DFT results

| Crystal | Symmetry | Case | Functional | Remark | Formation energy [eV] |
|---|---|---|---|---|---|
| Ti<sub>3</sub>Te | No. 223 | Ti<sub>Te</sub><sup>0</sup> center, Ti-rich case, periodic cell with 32 atoms | hybrid DFT (HSE06) | doubtful: it includes the strain energy of another functional's geometry | 0.1 |